DFT results

r2SCAN+rVV10 run on Si(100)-(2×1) with one OH and one H on each dimer, all OH on the same side of the dimer row, after replacing 0.8 OH per nm² by F, reaction OH(surface) + 1/2 F2(g) → F(surface) + 1/2 O2(g) + 1/2 H2(g), 1.18 nm² cell (remark: this method missed its lab check on metals) finished: mean reaction energy (from zero up to this coverage) = -0.68 eV
HSE06 run on ScAl7N8 in Cm, no. 8, Ni_Sc, an ordered alloy, with the pure elements as reservoirs (remark: a hybrid suits this metal reservoir poorly; not checked against measurements) finished: formation energy with Fermi level in mid gap = 4.16 eV, most stable charge with Fermi level in mid gap = -1 e, formation energy with Fermi level at valence band top (charge +1) = 3.91 eV, formation energy with Fermi level at valence band top (charge 0) = 4.38 eV, formation energy with Fermi level at valence band top (charge -1) = 6.84 eV, formation energy with Fermi level at valence band top (charge -2) = 11.77 eV
harmonic transition-state theory on RPBE//rev-vdW-DF2 run on the reaction MoI4* + H* → MoI3* + HI* on Si-terminated tetragonal MoSi2(112) (remark: close to its periodic image, so may depend on the cell's size; further bonds break past the saddle) finished: log10 of the forward rate constant in s⁻¹ (200 °C, per site at unit coverages) = -5.7, log10 of the forward rate constant in s⁻¹ (300 °C, per site at unit coverages) = -2.4, log10 of the forward rate constant in s⁻¹ (400 °C, per site at unit coverages) = -0.1, log10 of the backward rate constant in s⁻¹ (300 °C, per site at unit coverages) = -6.1
r²SCAN run on amorphous InGaZnO4 of low density (5.24 g/cm³), Ga atom (bonded to 4 O; 1.84 Å from the defect) at an O vacancy (charge 0; the missing O was bonded to 1 In, 2 Ga and 1 Zn; nearest metals Zn at 1.7 Å, Ga at 1.8 Å, Ga at 1.9 Å, In at 2.5 Å and Zn at 3.7 Å) (remark: not checked against measurements; a learned potential made the glass; with the core hole its sign may differ) finished: initial-state Ga 1s binding-energy shift (relative to its element's mean in the defect-free film) = 0.11 eV, initial-state Ga 1s binding-energy shift (relative to the same atom without the defect) = 0.01 eV
transition-state theory on r2SCAN+rVV10 run on amorphous-like RuO2 layer on Ru(0001) with 3.8 surface OH per nm² (modelling Ru's native oxide), reaction Ru(tmm)(CO)3 → Ru(tmm)(CO)2* + CO (Ru(tmm)(CO)3 = tricarbonyl(trimethylenemethane)ruthenium) at a full inhibitor layer of aniline (bound by aniline + OH* → C6H6N* + H2O; 3.8 per nm²), less one molecule per cell,, 1.57 nm² cell, gas at 10 Pa (remark: not checked against measurements; from a constrained structure, not a true saddle; one patch of a glass that a learned potential made; the true top may be higher; with estimated vibrations) finished: Arrhenius activation energy of the reaction from the adsorbed state (250 °C) = 1.41 eV, log10 of the prefactor of the reaction from the adsorbed state in s⁻¹ (250 °C) = 12.4, log10 of the rate constant of the reaction from the adsorbed state in s⁻¹ (250 °C) = -1.1, log10 of the reaction probability per collision (250 °C) = -10.9
r2SCAN ΔSCF on r2SCAN+rVV10 geometries run on adsorbate-free Ge(100) with buckled Ge-Ge dimers in a p(2×2) arrangement, C atom (in CH3; bonded to 3 H, and to Ge of the surface) of reacted GaMe3 (split into C2H6Ga (on Ge) and CH3 (on Ge)), coverage 0.78 per nm² (remark: not checked against measurements; other products may be lower) finished: core-level C 1s binding-energy shift (relative to C bonded to 3 H and Ga in gaseous GaMe3) = -1.00 eV, initial-state part of the C 1s shift (relative to C bonded to 3 H and Ga in gaseous GaMe3) = 1.08 eV, final-state (screening) part of the C 1s shift (relative to C bonded to 3 H and Ga in gaseous GaMe3) = -2.08 eV
HSE06 on r2SCAN+rVV10 geometries run on AlN with 29.2% cation-site Sc doping in the layered-hexagonal (h-BN-type) phase, layers held planar, stress-free, one quasi-random Al34Sc14N48 cell (remark: not checked against measurements) finished: highest filled level relative to the wurtzite phase's (aligned at the anions) = 1.36 eV, lowest empty level relative to the wurtzite phase's (aligned at the anions) = -0.48 eV
LDA on r2SCAN+rVV10 geometries run on free-standing HfO2 slab (parent phase: tetragonal P42/nmc, orientation: (112), cation layers: 8), indexed on a 3.6 × 3.6 × 5.2 Å cell, with 2 H2O taken up on each face per 36 Å² cell (remark: not checked against measurements) finished: energy of the crystal that it was cut from relative to the bulk monoclinic (P21/c) phase = 114.6 meV per cation
ωB97M(2)//PBE0-D3(BJ) run on gas-phase reaction HfH4 → HfH3 + H (remark: not checked against measurements) finished: bond dissociation enthalpy at 298 K = 330.6 kJ/mol
scalar-relativistic r2SCAN run on neutral Rb atom interacting with a neutral Pd atom in vacuum, lowest electronic state found, spin-unrestricted finished: expectation value of S² (0.7 Å apart) = 0.75, expectation value of S² (0.8 Å apart) = 0.76, expectation value of S² (0.9 Å apart) = 0.76, expectation value of S² (1 Å apart) = 0.75, expectation value of S² (1.1 Å apart) = 0.75, expectation value of S² (1.2 Å apart) = 0.75
r²SCAN run on amorphous multicomponent oxide with In, Ga and Zn cations in a mole ratio of 1:3:2, O atom (bonded to 1 Ga and 2 Zn; 3.19 Å from the defect) at an O vacancy holding one H (charge +1; as H on metal; the missing O was bonded to 1 In, 1 Ga and 2 Zn; nearest metals Ga at 1.8 Å, Zn at 1.9 Å, In at 2.4 Å, Zn at 2.6 Å and Ga at 3.6 Å) (remark: not checked against measurements; a learned potential made the glass; without the cell's charged background, about 0.2 eV higher per unit of positive charge; with the core hole its sign may differ) finished: initial-state O 1s binding-energy shift (relative to its element's mean in the defect-free film) = 0.16 eV, initial-state O 1s binding-energy shift (relative to the same atom without the defect) = 0.30 eV
RPBE//rev-vdW-DF2 run on SiH3OC(CH3)(CHC(CH3)(O)) adsorbed on Si-terminated IrSi(011) (axes b < a < c) (remark: the same calculation in rev-vdW-DF2 missed its lab check; a lower, chelated state may have been missed) finished: adsorption energy (negative if bound) = -0.04 eV, formation energy (against CH4(g), H2O(g), SiH4(g) and H2(g)) = 6.16 eV